First-principles data

At the r2SCAN+rVV10 level, a cubic ScNiSb (110)/cubic BaSnO3 (110) stack, fit 4 shows a work of separation (WoS) of 2.67 J/m^2, a minimum distance across the interface d_min of 1.95 Å and an interfacial dipole energy of 0.0621 eV.
According to r2SCAN+rVV10, Fm-3m Au(111) on Pm-3m YbHg(111) has a work of separation (WoS) of 2.46 J/m^2, a minimum distance across the interface d_min of 2.83 Å and a work function of the film minus that of the substrate of 2.53 eV.
At the r2SCAN+rVV10 level, a cubic Cu3Au (111)/fcc Cu (111) stack shows a work of separation (WoS) of 3.05 J/m^2, a minimum distance across the interface d_min of 2.35 Å and a work function of the film minus that of the substrate of 0.0569 eV.
According to r2SCAN+rVV10, an anti-ThCr2Si2-type Gd2BiO2 (001)/cubic NaCl (100) stack (remark: this method failed a lab check: work of separation) has a work of separation (WoS) of 0.374 J/m^2.
According to r2SCAN+rVV10, Fm-3m CaSe(100) on Pnma SrH2(011) has a work of separation (WoS) of 0.650 J/m^2, a minimum distance across the interface d_min of 2.34 Å and an interfacial dipole energy of 0.449 eV.
According to r2SCAN+rVV10, a trigonal La2O2S (0001)/trigonal Ac2O3 (0001) stack has a work of separation (WoS) of 2.08 J/m^2, a minimum distance across the interface d_min of 2.42 Å and an interfacial dipole energy of 0.318 eV.
According to r2SCAN+rVV10, a cubic AuZn (100)/hexagonal GaN (10-10) stack (remark: this method failed a lab check: work of separation) has a work of separation (WoS) of 2.30 J/m^2.
At the r2SCAN+rVV10 level, a cubic LaS (100)/cubic RuAl (100) stack shows a work of separation (WoS) of 3.13 J/m^2, a minimum distance across the interface d_min of 2.59 Å and a work function of the film minus that of the substrate of -2.49 eV.